Relaxed structures from a DFT study of these cases:
- a 2-atom Nb cluster on α-cristobalite SiO2(101) with 4.9 single silanols per nm²
- a single Nb adatom on α-cristobalite SiO2(101) with 4.9 single silanols per nm²
- a 3-atom Nb cluster on α-cristobalite SiO2(101) with 4.9 single silanols per nm²
- a 4-atom Nb cluster on α-cristobalite SiO2(101) with 4.9 single silanols per nm²
- a 5-atom Nb cluster on α-cristobalite SiO2(101) with 4.9 single silanols per nm²
- a 6-atom Nb cluster on α-cristobalite SiO2(101) with 4.9 single silanols per nm²

They can include metastable forms and reference structures, such as a clean host or a free molecule. Learned potentials proposed many of the starting structures, and made any amorphous part.

A slab (H16Nb5O64Si32, net moment 1 μB), relaxed in r2SCAN+rVV10 with the first 40 atoms held:
117
Lattice="12.8567 0 0 -2.0524 12.6918 0 0 0 26.8" pbc="T T F"
H 7.08 2.814 2
H 3.353 5.987 2
H -0.375 9.16 2
H 8.755 12.333 2
H 1.73 0.184 2.474
H 10.859 3.357 2.474
H 7.132 6.53 2.474
H 3.405 9.703 2.474
O 5.86 1.102 3.332
O 2.133 4.275 3.332
O 11.262 7.448 3.332
O 7.535 10.621 3.332
Si 6.589 2.542 3.355
Si 2.862 5.715 3.355
Si -0.866 8.888 3.355
Si 8.264 12.061 3.355
Si 2.254 0.294 3.843
O 9.267 0.518 3.774
Si 11.383 3.467 3.843
O 5.539 3.691 3.774
Si 7.656 6.64 3.843
O 1.812 6.864 3.774
Si 3.929 9.813 3.843
O 10.941 10.037 3.774
O 0 2.816 3.898
O 9.129 5.989 3.898
O 5.402 9.162 3.898
O 1.675 12.335 3.898
Si 5.232 0.017 4.345
O 2.383 1.84 4.29
Si 1.505 3.19 4.345
O 11.512 5.013 4.29
Si 10.634 6.363 4.345
O 7.785 8.186 4.29
Si 6.907 9.536 4.345
O 4.058 11.359 4.29
O 7.806 2.578 4.414
O 4.078 5.75 4.414
O 0.351 8.923 4.414
O 9.48 12.096 4.414
Si 1.645 8.062 4.84
Si 10.777 11.242 4.838
Si 9.104 1.72 4.852
O 10.411 2.669 4.866
Si 5.372 4.891 4.852
O 6.68 5.843 4.865
O 2.95 9.02 4.867
O -0.769 12.187 4.868
O 5.271 0.623 5.844
O 1.524 3.85 5.82
O 10.713 6.977 5.834
O 6.983 10.149 5.842
O 8.909 1.137 6.347
O 5.147 4.313 6.342
O 1.41 7.449 6.309
O 10.541 10.679 6.331
Si 4.782 0.327 7.348
O 0.372 2.069 7.302
Si 1.03 3.561 7.331
O 9.491 5.195 7.313
Si 10.198 6.644 7.325
O 5.689 8.377 7.258
Si 6.425 9.807 7.315
O 2.003 11.576 7.393
O 9.094 7.783 7.693
O 5.368 10.945 7.745
Si 9.527 1.267 7.838
O 3.709 1.438 7.801
O 7.285 3.816 7.784
Si 5.803 4.436 7.819
O 3.552 6.943 7.784
Si 2.055 7.541 7.778
O -0.178 10.15 7.768
Si -1.656 10.795 7.796
O 11.031 0.676 7.865
O -0.003 4.659 7.855
O 2.183 9.098 8.241
Si 12.538 1.02 8.315
O 9.594 2.791 8.35
O 2.307 3.586 8.327
Si 8.758 4.181 8.347
O 5.908 5.972 8.305
Si 5.034 7.323 8.302
Si 1.314 10.443 8.298
O -1.524 12.326 8.306
O 6.024 0.371 8.376
O 11.388 6.761 8.413
O 7.621 9.801 8.419
O 8.612 0.386 8.838
Si 3.548 2.688 8.81
O 1.157 6.704 8.814
Si 8.965 8.983 8.754
O 10.258 9.944 8.799
Si 5.239 12.153 8.81
O 4.88 3.597 8.852
Si -0.332 5.721 9.106
H 11.527 3.603 9.702
O 12.479 1.674 9.812
O 11.292 4.538 9.839
O 8.554 4.842 9.813
O 5.067 7.9 9.819
O 1.266 10.905 9.891
H 4.679 8.758 10.022
H 1.038 11.825 10.082
O 4.995 11.434 10.243
H 0.456 1.802 10.276
O 3.229 2.026 10.269
H 9.389 4.947 10.297
O 9.008 8.363 10.288
H 8.373 7.668 10.507
Nb 11.279 7.814 10.943
H 3.197 2.618 11.025
Nb 1.227 6.882 11.019
H 5.054 11.946 11.051
Nb 0.537 9.188 11.465
Nb -0.739 5.489 11.648
Nb -0.466 7.647 13.176

A slab (H16Nb5O64Si32, net moment 1 μB), relaxed in r2SCAN+rVV10 with the first 40 atoms held:
117
Lattice="12.8567 0 0 -2.0524 12.6918 0 0 0 26.8" pbc="T T F"
H 7.08 2.814 2
H 3.353 5.987 2
H -0.375 9.16 2
H 8.755 12.333 2
H 1.73 0.184 2.474
H 10.859 3.357 2.474
H 7.132 6.53 2.474
H 3.405 9.703 2.474
O 5.86 1.102 3.332
O 2.133 4.275 3.332
O 11.262 7.448 3.332
O 7.535 10.621 3.332
Si 6.589 2.542 3.355
Si 2.862 5.715 3.355
Si -0.866 8.888 3.355
Si 8.264 12.061 3.355
Si 2.254 0.294 3.843
O 9.267 0.518 3.774
Si 11.383 3.467 3.843
O 5.539 3.691 3.774
Si 7.656 6.64 3.843
O 1.812 6.864 3.774
Si 3.929 9.813 3.843
O 10.941 10.037 3.774
O 0 2.816 3.898
O 9.129 5.989 3.898
O 5.402 9.162 3.898
O 1.675 12.335 3.898
Si 5.232 0.017 4.345
O 2.383 1.84 4.29
Si 1.505 3.19 4.345
O 11.512 5.013 4.29
Si 10.634 6.363 4.345
O 7.785 8.186 4.29
Si 6.907 9.536 4.345
O 4.058 11.359 4.29
O 7.806 2.578 4.414
O 4.078 5.75 4.414
O 0.351 8.923 4.414
O 9.48 12.096 4.414
Si 1.644 8.06 4.832
Si 10.783 11.242 4.845
Si 9.102 1.719 4.858
O 10.41 2.668 4.867
Si 5.372 4.893 4.851
O 6.682 5.842 4.865
O 2.949 9.017 4.867
O -0.77 12.193 4.866
O 5.265 0.645 5.831
O 1.512 3.852 5.821
O 10.699 6.975 5.837
O 6.975 10.147 5.845
O 5.133 4.34 6.348
O 1.39 7.398 6.274
O 10.614 10.672 6.348
O 8.895 1.148 6.358
O 5.638 8.397 7.247
Si 4.701 0.387 7.314
O 0.228 2.125 7.263
Si 0.946 3.589 7.312
O 9.423 5.233 7.326
Si 10.146 6.675 7.32
Si 6.373 9.83 7.307
O 1.914 11.637 7.345
O 3.664 1.543 7.716
Si 2.014 7.552 7.743
O 9.06 7.846 7.653
O 5.331 10.995 7.702
O 7.224 3.85 7.842
Si 5.748 4.482 7.839
O -0.067 4.725 7.802
O 3.499 6.922 7.818
Si 9.452 1.286 7.875
Si -1.679 10.853 7.852
O 10.951 0.694 7.962
O -0.207 10.212 8.021
O 2.183 9.132 8.073
Si 12.471 1.08 8.33
O 5.867 6.023 8.322
Si 4.972 7.365 8.303
Si 1.35 10.482 8.311
O -1.58 12.399 8.294
O 5.918 0.409 8.375
O 9.519 2.816 8.373
O 2.176 3.58 8.364
Si 8.705 4.219 8.375
O 11.314 6.798 8.435
O 7.542 9.811 8.444
Si 8.913 9.018 8.745
Si 3.467 2.735 8.8
O 1.086 6.762 8.789
O 10.17 10.023 8.811
Si 5.127 12.181 8.786
O 8.504 0.406 8.852
O 4.787 3.664 8.852
Si -0.384 5.751 9.083
H 11.534 3.618 9.726
O 12.488 1.763 9.815
O 11.27 4.551 9.831
O 8.533 4.904 9.836
O 4.968 8.109 9.753
O 1.521 10.916 9.903
H 2.437 11.097 10.178
O 4.691 11.544 10.223
H 0.487 1.865 10.251
O 3.105 2.145 10.27
H 9.376 4.983 10.314
H 4.157 8.101 10.285
O 8.981 8.355 10.261
H 8.413 7.592 10.436
H 5.164 10.762 10.525
H 3.808 1.808 10.828
Nb 11.27 7.852 10.931
Nb 1.201 6.868 10.986
Nb 0.559 9.198 11.409
Nb -0.792 5.539 11.636
Nb -0.419 7.702 13.164

A slab (H16Nb5O64Si32, net moment 1 μB), relaxed in r2SCAN+rVV10 with the first 40 atoms held:
117
Lattice="12.8567 0 0 -2.0524 12.6918 0 0 0 26.8" pbc="T T F"
H 7.08 2.814 2
H 3.353 5.987 2
H -0.375 9.16 2
H 8.755 12.333 2
H 1.73 0.184 2.474
H 10.859 3.357 2.474
H 7.132 6.53 2.474
H 3.405 9.703 2.474
O 5.86 1.102 3.332
O 2.133 4.275 3.332
O 11.262 7.448 3.332
O 7.535 10.621 3.332
Si 6.589 2.542 3.355
Si 2.862 5.715 3.355
Si -0.866 8.888 3.355
Si 8.264 12.061 3.355
Si 2.254 0.294 3.843
O 9.267 0.518 3.774
Si 11.383 3.467 3.843
O 5.539 3.691 3.774
Si 7.656 6.64 3.843
O 1.812 6.864 3.774
Si 3.929 9.813 3.843
O 10.941 10.037 3.774
O 0 2.816 3.898
O 9.129 5.989 3.898
O 5.402 9.162 3.898
O 1.675 12.335 3.898
Si 5.232 0.017 4.345
O 2.383 1.84 4.29
Si 1.505 3.19 4.345
O 11.512 5.013 4.29
Si 10.634 6.363 4.345
O 7.785 8.186 4.29
Si 6.907 9.536 4.345
O 4.058 11.359 4.29
O 7.806 2.578 4.414
O 4.078 5.75 4.414
O 0.351 8.923 4.414
O 9.48 12.096 4.414
Si 9.105 1.719 4.847
O 10.409 2.674 4.864
Si 5.379 4.889 4.853
O 6.679 5.847 4.868
Si 1.653 8.069 4.85
O 2.954 9.021 4.865
Si 10.776 11.239 4.854
O -0.774 12.19 4.863
O 5.298 0.648 5.82
O 1.48 3.844 5.815
O 10.684 7.041 5.804
O 6.897 10.168 5.828
O 8.897 1.142 6.335
O 10.553 10.679 6.349
O 5.21 4.308 6.366
O 1.502 7.512 6.371
O 9.343 5.333 7.234
Si 4.652 0.463 7.281
Si 0.968 3.652 7.329
Si 10.064 6.783 7.264
O 5.447 8.526 7.276
Si 6.257 9.942 7.291
O 1.739 11.779 7.296
O 3.698 1.739 7.543
O 0.304 2.192 7.495
O 8.997 7.94 7.614
O -0.074 4.822 7.708
O 5.258 11.15 7.659
Si 9.473 1.336 7.836
O 10.957 0.72 7.936
Si 5.775 4.531 7.862
Si 1.947 7.774 7.898
Si 11.074 10.854 7.874
O -0.304 10.217 8.005
O 7.258 3.974 8.092
O 9.614 2.9 8.214
O 2.293 3.829 8.266
O 5.785 6.095 8.254
O 3.398 7.119 8.28
O 2.065 9.328 8.286
O -1.621 12.4 8.306
O 5.821 0.457 8.395
Si 12.447 1.085 8.45
Si 8.822 4.289 8.36
O 11.243 6.849 8.363
Si 4.987 7.492 8.437
O 7.451 9.93 8.375
Si 1.194 10.696 8.374
O 8.448 0.578 8.823
Si 3.426 2.761 8.773
Si 8.764 9.073 8.754
O 10.047 10.055 8.835
Si 5.099 12.306 8.798
O 4.826 3.69 8.931
Si -0.374 5.933 8.864
O 0.968 6.923 8.894
O 9.03 4.939 9.836
O 5.197 8.151 9.892
O 1.376 11.286 9.872
O 12.352 1.602 9.976
H 1.166 12.217 10.025
O 3.03 1.911 10.066
H 9.931 4.897 10.195
O 8.401 8.372 10.175
O -0.697 5.299 10.284
H 6.088 8.242 10.254
O 4.965 11.698 10.285
H 0.27 2.004 10.4
Nb 2.589 5.724 10.382
H 8.841 7.548 10.403
H 4.194 11.16 10.486
Nb 4.705 4.525 11.108
Nb 2.803 3.1 11.723
Nb 0.715 4.701 11.689
H 4.946 5.756 12.538
Nb 3.026 5.578 12.854
H 1.791 4.038 13.277

A slab (H16Nb5O64Si32, net moment 1 μB), relaxed in PBEsol with the first 40 atoms held:
117
Lattice="12.8567 0 0 -2.0524 12.6918 0 0 0 26.8" pbc="T T F"
H 7.08 2.814 2
H 3.353 5.987 2
H -0.375 9.16 2
H 8.755 12.333 2
H 1.73 0.184 2.474
H 10.859 3.357 2.474
H 7.132 6.53 2.474
H 3.405 9.703 2.474
O 5.86 1.102 3.332
O 2.133 4.275 3.332
O 11.262 7.448 3.332
O 7.535 10.621 3.332
Si 6.589 2.542 3.355
Si 2.862 5.715 3.355
Si -0.866 8.888 3.355
Si 8.264 12.061 3.355
Si 2.254 0.294 3.843
O 9.267 0.518 3.774
Si 11.383 3.467 3.843
O 5.539 3.691 3.774
Si 7.656 6.64 3.843
O 1.812 6.864 3.774
Si 3.929 9.813 3.843
O 10.941 10.037 3.774
O 0 2.816 3.898
O 9.129 5.989 3.898
O 5.402 9.162 3.898
O 1.675 12.335 3.898
Si 5.232 0.017 4.345
O 2.383 1.84 4.29
Si 1.505 3.19 4.345
O 11.512 5.013 4.29
Si 10.634 6.363 4.345
O 7.785 8.186 4.29
Si 6.907 9.536 4.345
O 4.058 11.359 4.29
O 7.806 2.578 4.414
O 4.078 5.75 4.414
O 0.351 8.923 4.414
O 9.48 12.096 4.414
Si 5.372 4.889 4.837
Si 9.108 1.722 4.858
O 10.411 2.681 4.883
O 6.681 5.85 4.885
Si 1.652 8.066 4.862
O 2.964 9.019 4.882
Si 10.786 11.239 4.864
O -0.762 12.189 4.88
O 5.194 0.697 5.815
O 1.662 3.859 5.811
O 10.688 6.919 5.872
O 6.858 10.097 5.888
O 5.13 4.221 6.287
O 8.929 1.135 6.362
O 1.449 7.532 6.382
O 10.614 10.671 6.375
O 0.4 2.041 7.136
Si 1.14 3.479 7.3
Si 4.788 0.414 7.357
Si 10.243 6.687 7.413
Si 6.506 9.88 7.46
O 2.275 11.547 7.453
O 7.367 3.71 7.63
O 9.43 5.298 7.572
Si 5.868 4.318 7.711
O 0.04 4.624 7.675
O 5.83 8.433 7.706
O 11.139 0.662 7.782
Si 9.657 1.275 7.811
O 3.608 7.016 7.82
O 9.232 7.894 7.794
O -0.044 10.244 7.825
Si -1.546 10.854 7.839
Si 2.098 7.62 7.868
O 3.697 1.409 7.964
O 5.42 10.973 8.003
O 6.01 5.887 8.148
O 6.212 0.614 8.179
Si 12.625 1.079 8.282
O 9.735 2.809 8.328
O -1.42 12.392 8.31
O 2.287 3.477 8.428
Si 8.752 4.085 8.386
O 11.494 6.694 8.44
Si 5.095 7.196 8.413
O 2.229 9.134 8.447
O 7.839 10.03 8.367
Si 1.43 10.551 8.417
O 4.978 3.537 8.823
Si -0.084 5.752 8.831
Si 5.32 12.362 8.82
O 8.804 0.392 8.872
O 1.207 6.74 8.889
Si 9.088 9.105 8.855
O 10.416 10.03 8.917
Si 3.404 2.525 9.248
O -0.238 1.806 9.735
O 1.254 11.216 9.905
H 2.422 0.414 10.017
O 8.53 4.517 9.984
H 0.696 1.685 10.125
O 5.081 7.242 10.081
O 2.262 1.364 10.227
H 8.646 5.464 10.213
Nb 5.85 1.921 10.324
H -0.421 4.087 10.26
O -0.228 5.048 10.295
O 8.806 8.413 10.304
H 2.049 11.555 10.361
O 4.747 12.266 10.381
H 4.236 7.501 10.508
Nb 5.029 4.86 10.672
H 9.003 8.915 11.108
H 5.404 12.334 11.102
Nb 6.987 3.543 11.414
Nb 2.896 4.455 11.476
Nb 3.75 2.37 11.689

A slab (H16Nb5O64Si32, net moment 1 μB), relaxed in rev-vdW-DF2 with the first 40 atoms held:
117
Lattice="12.8567 0 0 -2.0524 12.6918 0 0 0 26.8" pbc="T T F"
H 7.08 2.814 2
H 3.353 5.987 2
H -0.375 9.16 2
H 8.755 12.333 2
H 1.73 0.184 2.474
H 10.859 3.357 2.474
H 7.132 6.53 2.474
H 3.405 9.703 2.474
O 5.86 1.102 3.332
O 2.133 4.275 3.332
O 11.262 7.448 3.332
O 7.535 10.621 3.332
Si 6.589 2.542 3.355
Si 2.862 5.715 3.355
Si -0.866 8.888 3.355
Si 8.264 12.061 3.355
Si 2.254 0.294 3.843
O 9.267 0.518 3.774
Si 11.383 3.467 3.843
O 5.539 3.691 3.774
Si 7.656 6.64 3.843
O 1.812 6.864 3.774
Si 3.929 9.813 3.843
O 10.941 10.037 3.774
O 0 2.816 3.898
O 9.129 5.989 3.898
O 5.402 9.162 3.898
O 1.675 12.335 3.898
Si 5.232 0.017 4.345
O 2.383 1.84 4.29
Si 1.505 3.19 4.345
O 11.512 5.013 4.29
Si 10.634 6.363 4.345
O 7.785 8.186 4.29
Si 6.907 9.536 4.345
O 4.058 11.359 4.29
O 7.806 2.578 4.414
O 4.078 5.75 4.414
O 0.351 8.923 4.414
O 9.48 12.096 4.414
Si 5.37 4.884 4.846
Si 9.105 1.718 4.864
O 10.413 2.679 4.893
O 6.681 5.848 4.894
Si 1.65 8.062 4.866
O 2.965 9.018 4.893
Si 10.785 11.235 4.87
O -0.761 12.189 4.891
O 5.198 0.704 5.819
O 1.648 3.852 5.822
O 10.695 6.947 5.865
O 6.887 10.137 5.874
O 5.122 4.2 6.293
O 8.908 1.119 6.364
O 1.434 7.498 6.374
O 10.611 10.64 6.375
O 0.401 2.026 7.176
Si 1.128 3.477 7.317
Si 4.768 0.421 7.358
Si 10.222 6.68 7.393
Si 6.481 9.88 7.427
O 2.225 11.556 7.434
O 9.441 5.261 7.496
O 7.361 3.671 7.646
O 5.777 8.429 7.575
Si 5.868 4.314 7.717
O 0.011 4.615 7.691
O 11.126 0.613 7.756
Si 9.647 1.244 7.812
O 3.605 6.937 7.795
O 9.175 7.857 7.788
O -0.05 10.181 7.845
Si -1.553 10.805 7.846
Si 2.107 7.58 7.852
O 3.692 1.435 7.967
O 5.384 10.965 7.963
O 6.058 5.898 8.099
O 6.178 0.6 8.217
Si 12.607 1.03 8.286
O 9.741 2.784 8.329
Si 5.107 7.185 8.34
O -1.42 12.349 8.309
Si 8.767 4.072 8.356
O 11.46 6.697 8.445
O 2.281 9.11 8.393
O 7.784 9.994 8.388
Si 1.44 10.509 8.401
O 2.272 3.497 8.454
Si -0.111 5.759 8.839
Si 5.293 12.332 8.823
O 8.778 0.371 8.876
O 4.974 3.596 8.865
O 1.191 6.74 8.889
Si 9.044 9.069 8.859
O 10.383 9.986 8.912
Si 3.383 2.528 9.273
O 12.532 1.728 9.757
O 8.552 4.553 9.948
O 1.291 11.136 9.913
H 2.409 0.41 10.034
O 5.117 7.283 10.01
O 2.246 1.357 10.236
H 0.582 1.651 10.182
H 8.679 5.502 10.161
H -0.514 4.138 10.325
O -0.258 5.08 10.319
O 8.763 8.366 10.308
Nb 5.865 1.974 10.383
H 4.359 7.721 10.444
H 2.101 11.392 10.391
O 4.732 12.174 10.382
Nb 5.021 4.906 10.764
H 8.998 8.841 11.119
H 5.39 12.115 11.099
Nb 7.032 3.596 11.472
Nb 2.893 4.484 11.591
Nb 3.75 2.368 11.73

A slab (H16Nb5O64Si32, net moment 1 μB), relaxed in PBEsol with the first 40 atoms held:
117
Lattice="12.8567 0 0 -2.0524 12.6918 0 0 0 26.8" pbc="T T F"
H 7.08 2.814 2
H 3.353 5.987 2
H -0.375 9.16 2
H 8.755 12.333 2
H 1.73 0.184 2.474
H 10.859 3.357 2.474
H 7.132 6.53 2.474
H 3.405 9.703 2.474
O 5.86 1.102 3.332
O 2.133 4.275 3.332
O 11.262 7.448 3.332
O 7.535 10.621 3.332
Si 6.589 2.542 3.355
Si 2.862 5.715 3.355
Si -0.866 8.888 3.355
Si 8.264 12.061 3.355
Si 2.254 0.294 3.843
O 9.267 0.518 3.774
Si 11.383 3.467 3.843
O 5.539 3.691 3.774
Si 7.656 6.64 3.843
O 1.812 6.864 3.774
Si 3.929 9.813 3.843
O 10.941 10.037 3.774
O 0 2.816 3.898
O 9.129 5.989 3.898
O 5.402 9.162 3.898
O 1.675 12.335 3.898
Si 5.232 0.017 4.345
O 2.383 1.84 4.29
Si 1.505 3.19 4.345
O 11.512 5.013 4.29
Si 10.634 6.363 4.345
O 7.785 8.186 4.29
Si 6.907 9.536 4.345
O 4.058 11.359 4.29
O 7.806 2.578 4.414
O 4.078 5.75 4.414
O 0.351 8.923 4.414
O 9.48 12.096 4.414
Si 9.106 1.719 4.864
O 10.417 2.669 4.883
Si 5.376 4.891 4.866
O 6.687 5.844 4.882
Si 1.648 8.061 4.853
O 2.957 9.02 4.883
Si 10.78 11.242 4.852
O -0.763 12.188 4.884
O 1.512 3.845 5.833
O 10.73 6.972 5.845
O 5.273 0.616 5.857
O 6.991 10.135 5.857
O 1.405 7.457 6.333
O 8.896 1.141 6.367
O 5.149 4.329 6.373
O 10.538 10.691 6.358
O 0.357 2.061 7.326
O 9.471 5.173 7.29
Si 10.191 6.623 7.332
O 5.667 8.365 7.279
Si 6.424 9.791 7.334
Si 4.772 0.318 7.365
Si 1.016 3.559 7.353
O 1.974 11.572 7.407
O 9.081 7.774 7.683
O 5.367 10.945 7.75
O 3.696 1.439 7.811
O 3.532 6.934 7.835
Si 2.04 7.558 7.816
O -0.197 10.144 7.828
Si -1.674 10.803 7.84
O 11.012 0.666 7.903
Si 9.507 1.272 7.869
O 7.269 3.822 7.86
Si 5.785 4.451 7.868
O -0.02 4.658 7.892
O 2.187 9.116 8.288
O 6.005 0.359 8.415
Si 12.516 1.03 8.361
O 9.588 2.794 8.396
O 2.296 3.592 8.354
Si 8.758 4.196 8.384
O 5.89 5.983 8.388
Si 5.011 7.34 8.362
Si 1.298 10.456 8.358
O -1.541 12.332 8.377
O 11.353 6.728 8.462
O 7.606 9.778 8.462
Si 3.534 2.68 8.838
Si 8.959 8.951 8.779
O 10.235 9.944 8.844
Si 5.229 12.136 8.838
O 8.594 0.39 8.882
O 4.864 3.599 8.904
O 1.129 6.728 8.862
Si -0.342 5.71 9.166
H 11.581 3.537 9.82
O 8.644 4.901 9.847
O 12.446 1.712 9.856
O 11.317 4.483 9.943
O 5.038 7.939 9.874
O 1.272 10.948 9.949
H 4.716 8.842 10.045
H 1.061 11.889 10.121
H 0.438 1.827 10.322
O 3.208 2.001 10.298
H 9.541 4.92 10.27
O 9.017 8.284 10.304
O 4.994 11.381 10.264
H 8.468 7.485 10.442
Nb 1.214 6.935 11.048
Nb 11.273 7.8 10.962
H 3.212 2.599 11.064
H 4.998 11.896 11.084
Nb 0.484 9.218 11.483
Nb -0.724 5.514 11.694
Nb -0.459 7.657 13.194

A slab (H16Nb5O64Si32, net moment 1 μB), relaxed in rev-vdW-DF2 with the first 40 atoms held:
117
Lattice="12.8567 0 0 -2.0524 12.6918 0 0 0 26.8" pbc="T T F"
H 7.08 2.814 2
H 3.353 5.987 2
H -0.375 9.16 2
H 8.755 12.333 2
H 1.73 0.184 2.474
H 10.859 3.357 2.474
H 7.132 6.53 2.474
H 3.405 9.703 2.474
O 5.86 1.102 3.332
O 2.133 4.275 3.332
O 11.262 7.448 3.332
O 7.535 10.621 3.332
Si 6.589 2.542 3.355
Si 2.862 5.715 3.355
Si -0.866 8.888 3.355
Si 8.264 12.061 3.355
Si 2.254 0.294 3.843
O 9.267 0.518 3.774
Si 11.383 3.467 3.843
O 5.539 3.691 3.774
Si 7.656 6.64 3.843
O 1.812 6.864 3.774
Si 3.929 9.813 3.843
O 10.941 10.037 3.774
O 0 2.816 3.898
O 9.129 5.989 3.898
O 5.402 9.162 3.898
O 1.675 12.335 3.898
Si 5.232 0.017 4.345
O 2.383 1.84 4.29
Si 1.505 3.19 4.345
O 11.512 5.013 4.29
Si 10.634 6.363 4.345
O 7.785 8.186 4.29
Si 6.907 9.536 4.345
O 4.058 11.359 4.29
O 7.806 2.578 4.414
O 4.078 5.75 4.414
O 0.351 8.923 4.414
O 9.48 12.096 4.414
Si 9.105 1.715 4.87
O 10.418 2.67 4.893
Si 5.373 4.888 4.871
O 6.688 5.843 4.892
Si 1.647 8.059 4.859
O 2.959 9.02 4.893
Si 10.778 11.238 4.856
O -0.762 12.188 4.894
O 5.295 0.636 5.849
O 1.514 3.847 5.841
O 10.712 6.983 5.846
O 6.979 10.154 5.854
O 1.399 7.446 6.338
O 8.893 1.112 6.366
O 5.124 4.308 6.37
O 10.527 10.662 6.354
Si 4.742 0.34 7.338
O 0.283 2.09 7.318
O 9.438 5.199 7.306
Si 10.167 6.65 7.339
O 5.652 8.38 7.277
Si 6.395 9.819 7.328
Si 0.98 3.576 7.357
O 1.936 11.592 7.35
O 3.66 1.478 7.737
O 9.054 7.805 7.693
O 5.323 10.969 7.736
O 7.254 3.776 7.836
O 3.53 6.917 7.846
Si 2.042 7.566 7.819
O -0.198 10.104 7.823
Si -1.67 10.789 7.831
O 10.996 0.617 7.934
Si 9.499 1.253 7.874
Si 5.776 4.431 7.861
O -0.033 4.707 7.882
O 2.217 9.136 8.265
Si 1.302 10.466 8.323
O -1.507 12.334 8.322
O 5.943 0.372 8.433
Si 12.51 1.012 8.357
O 9.605 2.791 8.361
O 2.236 3.575 8.401
Si 8.74 4.175 8.371
O 5.91 5.973 8.355
Si 5.02 7.327 8.353
O 11.33 6.764 8.47
O 7.578 9.825 8.462
Si 3.506 2.673 8.825
Si 8.928 8.99 8.787
Si 5.181 12.151 8.842
O 8.547 0.409 8.89
O 4.833 3.603 8.907
O 1.112 6.786 8.888
O 10.223 9.966 8.855
Si -0.356 5.75 9.172
H 11.543 3.56 9.844
O 12.473 1.657 9.872
O 8.579 4.84 9.853
O 5.067 7.914 9.877
O 1.274 10.989 9.909
O 11.287 4.505 9.963
H 4.716 8.802 10.069
H 1.107 11.942 10.069
H 0.468 1.745 10.335
O 3.217 1.92 10.265
H 9.455 4.88 10.303
O 8.965 8.343 10.325
O 4.947 11.382 10.265
H 8.353 7.602 10.504
Nb 11.249 7.868 11.043
H 3.397 2.419 11.078
Nb 1.203 7.024 11.102
H 4.978 11.883 11.094
Nb 0.466 9.311 11.534
Nb -0.726 5.565 11.715
Nb -0.463 7.716 13.276

A slab (H16Nb6O64Si32), relaxed in r2SCAN+rVV10 with the first 40 atoms held:
118
Lattice="12.8567 0 0 -2.0524 12.6918 0 0 0 26.8" pbc="T T F"
H 7.08 2.814 2
H 3.353 5.987 2
H -0.375 9.16 2
H 8.755 12.333 2
H 1.73 0.184 2.474
H 10.859 3.357 2.474
H 7.132 6.53 2.474
H 3.405 9.703 2.474
O 5.86 1.102 3.332
O 2.133 4.275 3.332
O 11.262 7.448 3.332
O 7.535 10.621 3.332
Si 6.589 2.542 3.355
Si 2.862 5.715 3.355
Si -0.866 8.888 3.355
Si 8.264 12.061 3.355
Si 2.254 0.294 3.843
O 9.267 0.518 3.774
Si 11.383 3.467 3.843
O 5.539 3.691 3.774
Si 7.656 6.64 3.843
O 1.812 6.864 3.774
Si 3.929 9.813 3.843
O 10.941 10.037 3.774
O 0 2.816 3.898
O 9.129 5.989 3.898
O 5.402 9.162 3.898
O 1.675 12.335 3.898
Si 5.232 0.017 4.345
O 2.383 1.84 4.29
Si 1.505 3.19 4.345
O 11.512 5.013 4.29
Si 10.634 6.363 4.345
O 7.785 8.186 4.29
Si 6.907 9.536 4.345
O 4.058 11.359 4.29
O 7.806 2.578 4.414
O 4.078 5.75 4.414
O 0.351 8.923 4.414
O 9.48 12.096 4.414
Si 5.375 4.891 4.822
Si 1.654 8.069 4.842
Si 9.1 1.721 4.852
O 10.409 2.669 4.865
O 6.676 5.849 4.866
O 2.958 9.021 4.864
Si 10.778 11.237 4.857
O -0.773 12.187 4.865
O 5.207 0.683 5.828
O 1.581 3.805 5.831
O 6.925 10.134 5.842
O 10.711 6.963 5.85
O 5.14 4.219 6.257
O 1.488 7.497 6.341
O 8.865 1.168 6.35
O 10.575 10.656 6.353
O 0.237 2.041 7.229
Si 4.661 0.401 7.328
Si 0.993 3.47 7.294
O 9.351 5.231 7.251
Si 10.119 6.648 7.318
Si 6.391 9.902 7.341
O 1.916 11.619 7.261
O 5.652 8.469 7.45
O -0.072 4.655 7.633
Si 5.75 4.376 7.725
O 9.096 7.831 7.712
O 5.361 11.071 7.725
Si 9.471 1.312 7.845
O 7.229 3.736 7.846
Si 2.051 7.667 7.844
O 10.936 0.654 7.873
O 3.634 1.489 7.897
Si -1.713 10.8 7.865
O 3.521 7.018 8.007
O -0.219 10.197 7.958
O 5.923 5.952 8.072
Si 12.437 1.036 8.323
O 9.605 2.853 8.32
Si 8.706 4.195 8.312
O 2.164 9.21 8.296
Si 1.301 10.578 8.328
O -1.632 12.341 8.33
O 5.907 0.396 8.36
O 2.126 3.518 8.432
Si 5.065 7.276 8.352
O 7.63 9.946 8.373
O 11.28 6.596 8.461
O 4.774 3.608 8.738
Si -0.191 5.812 8.745
O 1.037 6.852 8.796
Si 8.88 9.014 8.794
Si 5.149 12.257 8.807
O 8.505 0.513 8.867
O 10.199 9.942 8.863
Si 3.311 2.575 9.133
O 12.393 1.74 9.783
O 8.72 4.955 9.752
O 1.322 11.255 9.817
H 2.449 0.381 9.888
O 5.198 7.638 9.974
O 2.236 1.319 10.053
H 0.416 1.702 10.203
O -0.057 5.134 10.245
O 8.443 8.37 10.226
H 6.108 7.842 10.256
H 2.18 11.345 10.25
O 4.802 11.654 10.277
H -0.559 4.325 10.416
H 8.001 4.81 10.385
H 8.874 7.548 10.485
Nb 4.98 3.813 10.895
H 5.517 11.5 10.896
Nb 2.206 4.766 11.145
Nb 4.191 6.189 11.572
Nb 2.985 2.481 11.75
Nb 4.505 4.281 13.357
Nb 2.177 4.661 13.615
